| Crystal | System | Theory | Remark | Result |
|---|---|---|---|---|
| Ta_3 on hydroxylated monoclinic HfO₂(1̄11), terminal OH density 2.3 nm⁻², bridging OH density 2.3 nm⁻² | putative ground state, reactive adsorption included | PBEsol | the same calculation in r2SCAN+rVV10 missed its lab check; it reacts with the surface, and a lower structure may well be missing | ΔE per atom relative to bulk metal 2.16 eV; average binding energy per atom of the supported cluster, free-atom reference (positive = bound) 6.77 eV |
| 2-atom Co cluster on bare hexagonal La₂O₃(0001) | best structure from the search, no reaction with the substrate | r²SCAN+rVV10 | this method missed its lab check; the reference is hcp Co, though this method puts fcc lower | ΔE per atom relative to bulk metal 2.45 eV |
| Au_6 on F-terminated TiN(111), F filling every site of the next N layer | best structure from the search, no reaction with the substrate | PBEsol | the same calculation in r2SCAN+rVV10 missed its lab check; a larger cell may hold a lower, longer shape; an idealized termination | ΔE per atom relative to bulk metal 1.50 eV; average binding energy per atom of the supported cluster, free-atom reference (positive = bound) 2.24 eV |